Crystal, Symmetry, Method, Remark, Formation energy per atom [eV per atom]
GaAlN2, Pmn21, PET-OMat-S (machine-learned potential), -, -0.99
NbO6Pb2Zr, "I4mm, #107", SCAN, doubtful: it includes the strain energy of another functional's geometry, -2.42
As2W, "I4/mmm, #139", PBEsol, -, 0.18
HgS2Se2Zn3, "P3m1, #156", PBE, -, -0.58